1. bare molybdenum(110), MoOF4 adsorbed on a full inhibitor layer of butanethiol (bound by BuSH → C4H9S* + ½ H2; 5.9 per nm²), less one molecule per cell,, A = 1.54 nm² per cell: r2SCAN+rVV10 (remark: not checked against measurements; it binds more strongly between the inhibitors; the adsorbed precursor is ionized, so this holds only at about one per cell) non-dissociative adsorption energy (negative if bound) -1.68 eV